Simulation summary

Crystal	Symmetry	Method	Average Drude plasma frequency [eV]
MgBiBa2O6	Fm-3m	r2SCAN+rVV10, from the Fermi surface	1.54
fcc scandium(III) hydride	-	r2SCAN, from the Fermi surface	2.65
Ge4S5	Immm	r2SCAN+rVV10, from the Fermi surface	3.74
BiSnSb2	R-3m	r2SCAN+rVV10, from the Fermi surface	8.41
Ta2ZrS6	P-31m	r2SCAN+rVV10, from the Fermi surface	3.52
Al3Zn5Ag3	R3m	r2SCAN, from the Fermi surface	6.55
Bi2Zn2Na	P-3m1	r2SCAN+rVV10, from the Fermi surface	3.85
LiCa3La3Mg6Au8Te6	P4/nmm	r2SCAN, from the Fermi surface	3.98